First-principles data

The reaction C5H13O3Si* + H2 → C5H14O3Si + H* at a full inhibitor layer of trimethoxy(propyl)silane (bound by Si(nPr)(OMe)3 + H* → SiC5H13O2* + CH4O; 2.0 per nm²) on a-WO3 with 4.1 OH/nm² (W native oxide model) (1.46 nm² supercell) was studied in r²SCAN+rVV10 (remark: this method missed its lab check on layers' densities and losses; one patch of a glass that a learned potential made; the reference surface relaxed to a lower form), where its energy of the transition state with respect to the separated reactants equals 2.03 eV, its energy change of reaction from isolated reactants to adsorbed products equals 1.41 eV, its reaction energy including product desorption, relative to the separated reactants equals 2.27 eV and its energy of desorption of the volatile product equals 0.86 eV.

The reaction MoCl5 → MoCl4* + Cl* at a full inhibitor layer of phenol (bound by phenol → C6H5O* + ½ H2; 5.6 per nm²) on bare TiN(100) (1.78 nm² cell) was studied in r²SCAN+rVV10 (remark: not checked against measurements; the top may be a constrained point on the way into the layer), where its energy of the transition state with respect to the separated reactants equals 3.46 eV and its transition-state energy difference between the inhibited and uninhibited surfaces (inhibited − uninhibited, each at its best site) equals 9.08 eV.

Within transition-state theory on optB88-vdW//r²SCAN+rVV10, tricarbonyl(trimethylenemethane)ruthenium adsorbed on a full inhibitor layer of aniline (bound by aniline → C6H6N* + ½ H2; 3.9 per nm²), less one molecule per cell, on Cu(100) (clean surface) (cell footprint 1.01 nm², gas pressure set to 10 Pa) (remark: not checked against measurements; with estimated vibrations) is found to have a lg θeq for molecular adsorption at 250 °C, with no reactions considered of -6.5.

Within r²SCAN+rVV10, the reaction O-H* + MoCp2H2 → O-MoH2(C5H5)* + CpH (MoCp2H2 = bis(cyclopentadienyl)dihydridomolybdenum) on amorphous HfO2 surface with an OH density of 6.7 nm⁻² (1.19 nm² supercell) (remark: not checked against measurements; one patch of a glass that a learned potential made) is found to have an energy change of reaction from isolated reactants to adsorbed products of 0.16 eV, a reaction energy including product desorption, relative to the separated reactants of 1.47 eV, a ΔE_rxn (separated reactants → separated products, surface annealed) of 0.60 eV and an energy of desorption of the volatile product of 1.31 eV.

Within transition-state theory on HSE06-D3(BJ)//r²SCAN+rVV10, dimethylamine adsorbed on a full inhibitor layer of (dimethylamino)trimethylsilane (bound by SiMe3(NMe2) + H* → SiC3H9* + C2H7N; 0.7 per nm²) on model SiOCH: methylated a-SiO2, 2.8 Si-CH3 nm⁻², 1.4 OH nm⁻² (1.45 nm² supercell) (remark: r2SCAN+rVV10 missed its lab check on layers' densities and losses; one patch of a glass that a learned potential made; the slab may have a lower form) is found to have a base-10 logarithm of the rate constant for desorption of the intact molecule in s⁻¹ at 150 °C of 12.3 and a base-10 logarithm of the rate constant for desorption of the intact molecule in s⁻¹ at 250 °C of 12.9.

The reaction MoF6 → MoF5* + F* at a full inhibitor layer of (dimethylamino)trimethylsilane (bound by SiMe3(NMe2) → SiC5H14N* + ½ H2; 2.0 per nm²) on W(110) (clean surface) (1.48 nm² supercell) was studied in optB88-vdW//r²SCAN+rVV10 (remark: not checked against measurements; the inhibitors move aside, over an unknown barrier), where its energy change of reaction from isolated reactants to adsorbed products equals -3.99 eV.

Within transition-state theory on rev-vdW-DF2//r²SCAN+rVV10, the reaction MoCl5 → MoCl4* + Cl* at a full inhibitor layer of ethanol (bound by EtOH + OH* → C2H5O* + H2O; 4.5 per nm²) on hydroxylated monoclinic ZrO2(-111) facet bearing 4.5 bridging OH groups per square nanometer (cell footprint 1.33 nm², gas pressure set to 10 Pa) (remark: not checked against measurements; from a constrained structure, not a true saddle; in the adsorbed product the ligand only bridges to the surface; no saddle was found; the product can fall back, so it assumes a further step that takes 1 s; with estimated vibrations) is found to have a log10 of the site-normalized net reaction rate in s⁻¹ at 250 °C, with competing channels neglected of -7.5, a log10 of the site-normalized net reaction rate in s⁻¹ at 400 °C, with competing channels neglected of -9.0 and a log10 of the site-normalized net reaction rate in s⁻¹ at 550 °C, with competing channels neglected of -9.9.

The reaction Ge-H* + HfCl4 → Ge-Cl* + HfHCl3 on 2×1-reconstructed Ge(100) with both atoms of each dimer terminated by one H apiece (cell footprint 1.28 nm², gas pressure set to 10 Pa) was studied in transition-state theory on optB88-vdW//r²SCAN+rVV10 (remark: not checked against measurements), where its Arrhenius desorption energy E_des of the gaseous product, T = 250 °C equals 0.68 eV and its log10(k_des/s⁻¹) of the gaseous product at 250 °C equals 10.9.

MoF6 adsorbed on a full inhibitor layer of ethanol (bound by EtOH → C2H5O* + ½ H2; 5.9 per nm²) on Mo(110) (clean surface) (cell footprint 1.54 nm², gas pressure set to 10 Pa) was studied in transition-state theory on optB88-vdW//r²SCAN+rVV10 (remark: not checked against measurements; the adsorbed precursor is ionized, so this holds only at about one per cell; with estimated vibrations), where its lg θeq for molecular adsorption at 400 °C, with no reactions considered equals 0.0.

Within optB88-vdW//r²SCAN+rVV10, the reaction O-H* + HfCp(NMe2)3 → O-Hf(C5H5)(NMe2)2* + HNMe2 (HfCp(NMe2)3 = (cyclopentadienyl)tris(dimethylamido)hafnium) on hydroxylated wurtzite ZnO(0001), with 5.6 bridging OH per nm² (1.08 nm² cell) (remark: not checked against measurements; other bonds change too; the polar slab has an unscreened field) is found to have an energy change of reaction from isolated reactants to adsorbed products of -2.65 eV, a reaction energy including product desorption, relative to the separated reactants of -2.28 eV and an energy of desorption of the volatile product of 0.37 eV.

Within r²SCAN+rVV10, the reaction RuO4 → RuO3* + O* at a full inhibitor layer of 1-hexyne (bound by BuCCH → C6H9* + ½ H2; 6.3 per nm²) on Ru(0001) (clean surface) (1.57 nm² supercell) (remark: not checked against measurements; a higher saddle may lie on the way; the top may be a constrained point on the way into the layer; the top of the way in, as none of the reaction's own was located) is found to have an energy of the transition state with respect to the separated reactants of 1.90 eV and a transition-state energy difference between the inhibited and uninhibited surfaces (inhibited − uninhibited, each at its best site) of 7.16 eV.

Within transition-state theory on optB88-vdW//r²SCAN+rVV10, H2 adsorbed on amorphous MoO3 with 4.1 OH per nm² (a model of molybdenum's native oxide), carrying the product of O-H* + Mo(NtBu)2(NMe2)2 → O-Mo(NtBu)2(NMe2)* + HNMe2 (1.46 nm² cell) (remark: not checked against measurements; one patch of a glass that a learned potential made) is found to have an Arrhenius activation energy for molecular desorption (250 °C) of 0.05 eV, a base-10 logarithm of the rate constant for desorption of the intact molecule in s⁻¹ at 150 °C of 12.4, a base-10 logarithm of the rate constant for desorption of the intact molecule in s⁻¹ at 250 °C of 12.5, a base-10 logarithm of the rate constant for desorption of the intact molecule in s⁻¹ at 350 °C of 12.6 and a base-10 logarithm of the rate constant for desorption of the intact molecule in s⁻¹ at 450 °C of 12.6.

The reaction O-H* + MoO2(acac)2 → O-MoO2(acac)* + Hacac (MoO2(acac)2 = bis(acetylacetonato)dioxomolybdenum) at a full inhibitor layer of aniline (bound by aniline + OH* → C6H6N* + H2O; 4.5 per nm²), less one molecule per cell, on amorphous Al2O3 surface with an OH density of 7.2 nm⁻² (cell footprint 1.11 nm², gas pressure set to 10 Pa) was studied in transition-state theory on r²SCAN+rVV10 (remark: not checked against measurements; a higher saddle may lie on the way; crowded by its periodic images; from a constrained structure, not a true saddle; one patch of a glass that a learned potential made; the slab has a lower form; the top may be a constrained point on the way into the layer; with estimated vibrations), where its log10 of the site-normalized net reaction rate in s⁻¹ at 150 °C, with competing channels neglected equals -36.6, its log10 of the site-normalized net reaction rate in s⁻¹ at 250 °C, with competing channels neglected equals -30.4 and its log10 of the site-normalized net reaction rate in s⁻¹ at 350 °C, with competing channels neglected equals -26.2.

Within HSE06-D3(BJ)//r²SCAN+rVV10, the reaction Ru(C5H5)* + H2 → RuH* + CpH on amorphous Ta2O5 (4.7 OH nm⁻²) after the ligand exchange O-H* + RuCp2 → O-Ru(C5H5)* + CpH (1.27 nm² supercell) (remark: not checked against measurements; one patch of a glass that a learned potential made; the reference surface relaxed to a lower form; the slab has a lower form) is found to have a reaction energy including product desorption, relative to the separated reactants of 2.73 eV.

Tetrakis(dimethylamido)hafnium adsorbed on bare Rh(111) (0.99 nm² cell) was studied in transition-state theory on r²SCAN+rVV10 (remark: crowded by its periodic images; r2SCAN+rVV10's magnetism here may be an artefact), where its Arrhenius activation energy for molecular desorption (250 °C) equals 4.03 eV, its log10 of the attempt frequency for molecular desorption in s⁻¹ at 250 °C equals 23.6, its base-10 logarithm of the rate constant for desorption of the intact molecule in s⁻¹ at 150 °C equals -24.4, its base-10 logarithm of the rate constant for desorption of the intact molecule in s⁻¹ at 250 °C equals -15.2, its base-10 logarithm of the rate constant for desorption of the intact molecule in s⁻¹ at 350 °C equals -9.0 and its base-10 logarithm of the rate constant for desorption of the intact molecule in s⁻¹ at 450 °C equals -4.5.

The reaction N-H* + Ru(EtCp)(dmpd) → N-Ru(dmpd)* + EtCpH (Ru(EtCp)(dmpd) = (2,4-dimethylpentadienyl)(ethylcyclopentadienyl)ruthenium) at a full inhibitor layer of acetic acid (bound by AcOH + NH2* → C2H3O2* + NH3; 4.3 per nm²), less one molecule per cell, on amorphous Si3N4 with surface densities of 4.3 NH2 and 4.3 NH per nm² (cell footprint 1.16 nm², gas pressure set to 10 Pa) was studied in transition-state theory on ωB97M-V//r²SCAN+rVV10 (remark: not checked against measurements; a spectator ligand has slipped on or left its metal; its edge-sharing tetrahedra may be unusually reactive; one patch of a glass that a learned potential made; the slab has a lower form; with estimated vibrations), where its log10 of the reverse rate constant in s⁻¹ at 250 °C equals 10.6.